First-principles data

With MS2, we obtain for an ultrathin sheet of WMoS2Te2 (+4% biaxial strain in its plane) (remark: doubtful) an ionisation energy of 5.3 eV.